DFT results

When BaAg2 [Imma] (on the lattice of BaZn2) is calculated with r2SCAN meta-GGA, the elastic Debye temperature is 170.3 K.